Calculated properties

an O vacancy near the interface of amorphous Y2O3 on amorphous SiO2, 3.0 Å into the amorphous SiO2 from interface 1, at a site bonded to 2 Si / HSE06 hybrid DFT (remark: one site in one model; a metastable level; this method missed its lab check) / +1/0 trap level above the valence band edge of amorphous Y2O3: 0.56 eV / E_CBM(a-Y2O3) − ε(+1/0): 4.59 eV / +1/0 trap level above the valence band edge of amorphous SiO2: 1.98 eV / E_CBM(a-SiO2) − ε(+1/0): 5.49 eV